{"formula": "SrLaAgS2Te", "sg": "Cmcm", "case": "S_{i}⁰ defect, 36-atom cell, μ_i = μ_i(pure element)", "xc": "r²SCAN+SOC", "remark": "doubtful: it includes the strain energy of another functional's geometry", "formation energy E_f [eV]": 0.35}
{"formula": "MgLa2Y", "sg": "C2/m", "case": "V_{La}⁰ defect (13-fold site), 32-atom cell, μ_i = μ_i(pure element)", "xc": "MACE-MPA-0 (machine-learned potential)", "formation energy E_f [eV]": 1.60}
{"formula": "Pd8Au", "sg": "I4/mmm", "case": "V_{Pd}⁰ defect (next to 2 Au and 10 Pd), 27-atom supercell, Au-rich conditions", "xc": "DFT-HSE06", "remark": "doubtful: it includes the strain energy of another functional's geometry", "formation energy E_f [eV]": 1.17}
{"formula": "MgCd4S3Se2", "sg": "P1", "case": "neutral Mg-on-Cd antisite (next to 3 S and 1 Se), 30-atom cell, from the pure elements", "xc": "PET-OMat-S (machine-learned potential)", "formation energy E_f [eV]": -1.42}
{"formula": "Pt7Ag", "sg": "Fm-3m", "case": "Ag_{Pt}⁰ defect (next to 12 Pt), 32-atom supercell, Pt-rich conditions", "xc": "DFT-r2SCAN", "formation energy E_f [eV]": 0.54}
{"formula": "Rh8Pd", "sg": "I4/mmm", "case": "Pd_{Rh}⁰ defect (next to 2 Pd and 10 Rh), 27-atom supercell, Rh-rich conditions", "xc": "PET-MAD-S 1.6 (machine-learned potential)", "formation energy E_f [eV]": -0.02}
{"formula": "CaInVF6", "sg": "P312", "case": "H_{i}⁰ defect, 27-atom cell, μ_i = μ_i(pure element)", "xc": "DFT-r2SCAN", "remark": "doubtful: it includes the strain energy of another functional's geometry", "formation energy E_f [eV]": 1.64}
{"formula": "MgSc4In3", "sg": "Pmma", "case": "neutral Sc vacancy (site 1 of 2), 32-atom cell, from the pure elements", "xc": "DFT-PBEsol", "formation energy E_f [eV]": 1.61}
{"formula": "Si6C5Ge", "sg": "C222", "case": "C_{i}⁰ defect, 72-atom cell, μ_i = μ_i(pure element)", "xc": "PET-MAD-S 1.6 (machine-learned potential)", "formation energy E_f [eV]": 4.48}
{"formula": "BaCu4Se3", "sg": "Cmcm", "case": "V_{Ba}⁰ defect, 32-atom cell, μ_i = μ_i(pure element)", "xc": "r²SCAN+D3(BJ)+SOC", "remark": "doubtful: it includes the strain energy of another functional's geometry", "formation energy E_f [eV]": 5.19}
{"formula": "CdSn4Se5", "sg": "I4", "case": "Cd_{Se}⁰ defect (next to 2 Cd and 4 Sn), 30-atom cell, μ_i = μ_i(pure element)", "xc": "DFT-PBEsol", "formation energy E_f [eV]": 1.90}
{"formula": "potassium tetraiodoaurate(III)", "sg": "P21/c", "case": "V_{K}⁰ defect, 24-atom cell, μ_i = μ_i(pure element)", "xc": "r²SCAN+rVV10", "remark": "doubtful: it includes the strain energy of another functional's geometry", "formation energy E_f [eV]": 4.33}
{"formula": "Ta2MoSe4Te2", "sg": "P3m1", "case": "V_{Se}⁰ defect (site 1 of 4), 36-atom cell, μ_i = μ_i(pure element)", "xc": "rVV10", "remark": "doubtful: the cells may differ in a second way, such as a distortion that only some of them made, so their differences needn't come from the stated change", "formation energy E_f [eV]": 2.27}
{"formula": "Sc2AgGa", "sg": "Fm-3m", "case": "Sc_{Ga}⁰ defect, 32-atom cell, μ_i = μ_i(pure element)", "xc": "PET-OMAD-S (machine-learned potential)", "formation energy E_f [eV]": 2.14}
{"formula": "NbZn2Al", "sg": "P4/mmm", "case": "Al_{Zn}⁰ defect, 32-atom cell, μ_i = μ_i(pure element)", "xc": "DFT-PBEsol", "formation energy E_f [eV]": -0.16}
{"formula": "In7NP3As3", "sg": "Imm2", "case": "P_{i}⁰ defect, 28-atom cell, μ_i = μ_i(pure element)", "xc": "SG4", "remark": "doubtful: it includes the strain energy of another functional's geometry", "formation energy E_f [eV]": 2.30}
{"formula": "Ru2PtCuAl2", "sg": "Cmmm", "case": "Ru_{Cu}⁰ defect, 24-atom cell, μ_i = μ_i(pure element)", "xc": "DFT-r2SCAN", "formation energy E_f [eV]": 0.55}
{"formula": "Ta4CuTe4Se4", "sg": "I-4m2", "case": "B_{i}⁰ defect, 26-atom cell, μ_i = μ_i(pure element)", "xc": "PET-OMat-S (machine-learned potential)", "formation energy E_f [eV]": 1.39}
{"formula": "MgHfNi4", "sg": "F-43m", "case": "V_{Ni}⁰ defect, 24-atom cell, μ_i = μ_i(pure element)", "xc": "DFT-PBEsol", "formation energy E_f [eV]": 2.08}
{"formula": "BaIrPtO6", "sg": "P312", "case": "V_{O}⁰ defect, 27-atom cell, μ_i = μ_i(pure element)", "xc": "DFT-r2SCAN", "formation energy E_f [eV]": 2.52}
{"formula": "Fe4RhPt", "sg": "F-43m", "case": "neutral Rh-on-Pt antisite, 24-atom cell, from the pure elements", "xc": "DFT-PBEsol", "formation energy E_f [eV]": 0.49}
{"formula": "SrMgCu2Si2", "sg": "P-3m1", "case": "neutral Cu-on-Mg antisite, 24-atom cell, from the pure elements", "xc": "r²SCAN+SOC", "remark": "doubtful: it includes the strain energy of another functional's geometry", "formation energy E_f [eV]": 0.81}
{"formula": "Li2CaPbCl6", "sg": "R3", "case": "Pb_{Li}⁰ defect (site 2 of 2), 30-atom cell, μ_i = μ_i(pure element)", "xc": "DFT-r2SCAN", "formation energy E_f [eV]": 3.55}
{"formula": "GaAl7As4Sb4", "sg": "R3", "case": "neutral Al vacancy (site 1 of 3), 32-atom cell, from the pure elements", "xc": "MACE-MPA-0 (machine-learned potential)", "formation energy E_f [eV]": 1.28}
{"formula": "Ti3GaC", "sg": "Cmmm", "case": "Ti_{Ga}⁰ defect, 30-atom cell, μ_i = μ_i(pure element)", "xc": "MS1", "remark": "doubtful: it includes the strain energy of another functional's geometry", "formation energy E_f [eV]": 1.22}
{"formula": "Sr3NiAl3Ge2", "sg": "P31m", "case": "neutral Al vacancy, 27-atom cell, from the pure elements", "xc": "DFT-HSE06", "remark": "doubtful: it includes the strain energy of another functional's geometry", "formation energy E_f [eV]": 1.12}
{"formula": "Si7C5Ge2", "sg": "Imm2", "case": "Si_{i}⁰ defect, 28-atom cell, μ_i = μ_i(pure element)", "xc": "DFT-r2SCAN", "formation energy E_f [eV]": 3.25}
{"formula": "Co2NiAl3", "sg": "P4/mmm", "case": "neutral Al vacancy (next to 4 Co and 4 Ni), 24-atom cell, from the pure elements", "xc": "DFT-PBEsol", "formation energy E_f [eV]": 2.94}
{"formula": "YNbSn", "sg": "P4/nmm", "case": "V_{Sn}⁰ defect, 24-atom cell, μ_i = μ_i(pure element)", "xc": "optB88-vdW", "remark": "doubtful: it includes the strain energy of another functional's geometry", "formation energy E_f [eV]": 3.16}
{"formula": "BeTi", "sg": "Pm-3m", "case": "Ti_{Be}⁰ defect, 64-atom supercell, Be-rich conditions", "xc": "BEEF-vdW", "remark": "doubtful", "formation energy E_f [eV]": 2.06}
{"formula": "Sn3Ge8Si", "sg": "Cm", "case": "neutral Ge vacancy (site 8 of 8), 36-atom cell, from the pure elements", "xc": "DFT-PBEsol", "formation energy E_f [eV]": 1.21}
{"formula": "Rb2Pt3S4", "sg": "Fmmm", "case": "neutral Pt vacancy (site 2 of 2), 36-atom cell, from the pure elements", "xc": "DFT-PBEsol", "formation energy E_f [eV]": 1.73}